First-principles data

We ran r2SCAN meta-GGA on K3Pd2H4 (Cmcm) and found that its bare Drude plasma energy is 3.64 eV, its lowest unscreened intraband plasma energy over electric-field directions is 2.28 eV, its energy of the lowest-lying plasmon is 2.35 eV, its energy width of the transparent range above the plasmon is 0.01 eV, its solar absorptance at zero transmittance is 61 % and its visible light transmittance of a 10 nm film is 84 %.